Simulation summary

With GLLB-SC, we obtain for CSe₂ (carbon diselenide) in P4₂/mnm (pressure: 4.5 GPa) a calculated band gap of 1.76 eV.